DFT results

Formula & Space group & System & Method & Remark & Net spin on the atom (in its Voronoi cell) [electrons] \\
\hline
beta-CSi & - & Be at the Si position, 3C polytype, charge -1, spin 1/2, about C3v symmetry, nucleus: Si with 4 C at 1.88 to 1.89 Å, 3.47 Å from the atom with the most spin, mean of 3 alike & r2SCAN on HSE06 geometries & - & -0.001 \\
GaP & - & Pt at the Ga position, charge -2, spin 1/2, about Cs symmetry, nucleus: Pt with 4 P at 2.32 to 2.33 Å, part of the defect and with the most spin & DD-PBE0 on HSE06 geometries & - & 0.376 \\
A-type La$_2$O$_3$ & - & Y at the La position, charge +1, spin 1/2, about C1 symmetry, nucleus: Y with 7 O at 2.19 to 2.92 Å, part of the defect, 2.92 Å from the atom with the most spin & PBEsol on HSE06 geometries & - & -0.004 \\
wurtzite AlN & P63mc & Y on Al's site next to Zn on Al's site, charge +1, spin 1, about C1 symmetry, nucleus: Y with 5 N at 2.14 to 2.86 Å, part of the defect, 2.18 Å from the atom with the most spin & DD-PBE0 on HSE06 geometries & - & 0.043 \\
zircon-type HfO$_4$Si & - & complex formed by P at the Si position and B at the Si position, charge +1, spin 1/2, about Cs symmetry, nucleus: P with 4 O at 1.54 Å, part of the defect, 5.03 Å from the atom with the most spin & r2SCAN on HSE06 geometries & - & 0.000 \\
wurtzite GaN & P63mc & Fe on Ga's site next to Sc on Ga's site, charge +1, spin 2, about C1 symmetry, nucleus: Fe with 4 N at 1.87 to 1.94 Å, part of the defect and with the most spin & DD-PBE0 on HSE06 geometries & - & 3.607 \\
baddeleyite-type HfO$_2$ & - & complex formed by Ta at the Hf position and Sn at the Hf position, charge 0, spin 1/2, about C1 symmetry, nucleus: Hf with 7 O at 2.05 to 2.24 Å, 3.96 Å from the atom with the most spin & PBEsol on HSE06 geometries & this charge is never the stable one & 0.007 \\
Si & - & complex formed by Sn on a lattice site and Pt on a lattice site, charge -1, spin 1/2, about C1 symmetry, nucleus: Si with 4 Si at 2.31 to 2.36 Å, 3.88 Å from the atom with the most spin & DD-PBE0 on HSE06 geometries & sensitive to the k-mesh & 0.019 \\